DFT results

When the gas-phase dissociation AlHPh → AlH + Ph is calculated with ωB97M-V//ωB97X-D3(BJ) (remark: not checked against measurements), the D_0 is 2.27 eV.
When the gas-phase dissociative electron attachment e⁻ + ZnEt(SMe) → ZnEt + SMe⁻ is calculated with r²SCAN-D4//ωB97X-D3(BJ) (remark: not checked against measurements), the thermodynamic energy threshold E$_{thr}$ at 0 K is 1.53 eV.
When orthorhombic Pca2₁ HfO$_{2}$ (stress-free, uniform polarization reversal with the polar and spacer layers swapping roles) is calculated with r²SCAN+rVV10 (remark: not checked against measurements), the P$_{sp}$ (half the switching charge along c) is 53.9 μC/cm².
We ran ωB97M-V/SMD//B3LYP-D4 on HF-mediated Ge–O bond cleavage of GeH$_{3}$-OH in water (3 added explicit waters, c(etchant) = 1 mol/L, along the associative path) (remark: this method missed its lab check) and found that its ΔG of the reactant complex vs. separated reactants (25 °C) is 17.3 kJ/mol, its relative Gibbs energy of intermediate 1 (adduct, 25 °C, separated reactants = 0) is 65.6 kJ/mol, its Gibbs energy ΔG of the 2nd intermediate (addition complex) relative to the infinitely separated reactants at 25 °C is 6.1 kJ/mol and its product-complex free energy at 25 °C, referenced to the free reactants is 7.1 kJ/mol.
We ran r²SCAN+rVV10 on a freestanding HfO$_{2}$ membrane with ($\bar{1}$11) faces and 6 cation layers, derived from the monoclinic P21/c polymorph (2×1 cell, bare, doped with 2 Al for Hf and 1 O vacancy per 87 Å² cell, dopants in the outermost cation layer) (remark: not checked against measurements) and found that its solution energy E$_{sol}$ with respect to α-alumina and monoclinic HfO$_{2}$ is 0.664 eV per Al and its E$_{vac}$ offset change vs. undoped film (dopant-side face − far face) is -0.46 eV.
We ran transition-state theory on rev-vdW-DF2//r²SCAN+rVV10 on the reaction Ru(EtCp)(NC4H4) → C11H12NRu* + H* (by C-H scission; Ru(EtCp)(NC4H4) = (ethylcyclopentadienyl)(pyrrolyl)ruthenium) on pristine C54-TiSi$_{2}$(001) (1.57 nm² periodic slab, gas held at 10 Pa) (remark: this method missed its lab check on sticking probabilities; assumes that the H is carried off; its electronic state is in doubt; other bonds change too; the adsorbed molecule has a nearly broken bond; the slab has a lower form) and found that its log10 of the site-normalised net rate (s⁻¹) at 150 °C, parallel reactions not considered is 3.5, its log10 of the site-normalised net rate (s⁻¹) at 250 °C, parallel reactions not considered is 4.1, its log10 of the site-normalised net rate (s⁻¹) at 350 °C, parallel reactions not considered is 4.1 and its log10 of the site-normalised net rate (s⁻¹) at 450 °C, parallel reactions not considered is 4.1.
When ZrO$_{2}$:Ti (Pca2₁, Ti on 6.25% of cation sites) (no applied stress, one SQS realization with cell contents Zr$_{30}$Ti$_{2}$O$_{64}$) is calculated with r²SCAN+rVV10, the average transverse effective charge Z*$_{T}$ of Ti is 5.30 e, the average transverse effective charge Z*$_{T}$ of Zr is 5.40 e and the average transverse effective charge Z*$_{T}$ of O is -2.69 e.
We ran r²SCAN+rVV10 on layered hexagonal (held flat) AlN with Ca on 8.33% of the cation sites and Ge on 8.33% of the cation sites (stress-free, one quasi-random Al40Ca4Ge4N48 cell) and found that its mean Bader charge on Al atoms is 2.52 e, its mean Bader charge on Ca atoms is 1.38 e, its mean Bader charge on Ge atoms is 2.12 e and its mean Bader charge on N atoms is -2.39 e.
We ran PBEsol (partly with r²SCAN force constants) + T-matrix and Boltzmann transport on a substitutional Hg impurity at the Ga site ($\mathrm{Hg_{Ga}}$) in wurtzite gallium nitride [P6$_{3}$mc] (q = -1, defect density 1×10²⁰ cm⁻³, without phonon-carrier scattering, orientational average) (remark: the same calculation in r2SCAN missed its lab check on dopants that give free carriers; from a small supercell, whose images affect the defect strongly) and found that its lattice thermal conductivity at 300 K with defect scattering from the mass difference only is 103 W/(m·K).
When the second intermediate in the aqueous cleavage of the Si-O bond of Si(NH2)2(OH)-OSiH3 (a cluster model of silicon oxynitride) by water (helped by H3PO4) (3 further explicit waters, etchant at 1 mol/L, associative path; at this point: adduct) is calculated with ωB97M-V/SMD//B3LYP-D4, the WBI of the Si–O bond to the leaving group is 0.70, the net atomic charge of the silicon centre from intrinsic atomic orbitals is 1.86 e and the IAO atomic charge on the departing O atom is -1.02 e.
When the reaction AlH(CH3)2Br* → AlH(CH3)Br* + CH3* on Al-terminated Al3Ti(110) is calculated with r²SCAN+rVV10//rev-vdW-DF2 (remark: this method puts whole depositions too far uphill), the ΔE$_{rxn}$ (species adsorbed separately) is 0.01 eV.
When an O atom (bonded to 2 In, 1 Ga and 1 Zn at 1.86 to 2.31 Å) in a-InGaZnO$_{4}$ (low density, 4.75 g/cc) (defect-free quenched configuration #5) is calculated with r²SCAN with semicore states (remark: such values missed their lab check; a learned potential made the glass), the ¹⁷O NMR quadrupolar coupling parameter C_Q is -1.95 MHz.
When the gas-phase reaction SnF2(OH)2 → SnF2(OH) + OH is calculated with ωB97M-V//PBE0-D3(BJ) (remark: not checked against measurements), the bond dissociation energy at 298 K (as an enthalpy) is 360.2 kJ/mol, the reaction Gibbs free energy at 298 K and 1 bar is 313 kJ/mol, the reaction Gibbs free energy at 500 K and 1 bar is 281 kJ/mol and the reaction Gibbs free energy at 700 K and 1 bar is 250 kJ/mol.
When the second intermediate in the aqueous cleavage of the Si-O bond of Si(OH)2(O⁻)-OSiH3 (a cluster model of SiO2 in an alkali) by water (helped by H3PO4) (3 further explicit waters, etchant at 1 mol/L, associative path; at this point: adduct) is calculated with B3LYP-D4/C-PCM, the silicon–oxygen separation along the bond to the leaving group is 1.799 Å.
When a surface O atom (bonded to H and Zn, and to Al of the adsorbate; donating an H bond to O; 0.6 Å above the adsorbate-free surface's top heavy atom; one of 2 alike) beside reacted AlMe2Cl (split into C2H6Al (on O) and Cl (on Zn)) on hydroxylated wurtzite ZnO(0001), with 5.6 bridging OH per nm² (coverage 0.92 per nm²) is calculated with r²SCAN+rVV10 (remark: the slab has an unscreened polarization field; other products may be lower), the oxygen–hydrogen bond length is 0.98 Å, the oxygen–zinc bond length is 1.98 Å, the O(surface)-Al(adsorbate) bond distance is 1.81 Å and the H-bond distance between its own H and the accepting O atom is 1.89 Å.
We ran HSE06 on a complex of a vacant N site and H at an interstitial site ($\mathrm{Va_{N}}$–$\mathrm{H_{i}}$) in disilicon dinitride oxide (Si$_{2}$N$_{2}$O) [Cmc2$_{1}$] (charge-state-specific ground-state geometry) (remark: not checked against measurements) and found that its lowest principal elastic dipole moment at charge -2 and E$_{F}$ = E$_{v}$ (positive sign: defect expands the lattice) is -12.7 eV, its intermediate principal value of the elastic dipole tensor (positive = expansive) for charge state -2, Fermi level at the VBM is 10.3 eV and its maximum eigenvalue of the elastic dipole tensor P$_{ij}$ for q = -2 and E$_{F}$ = E$_{VBM}$ (positive = expansive) is 17.2 eV.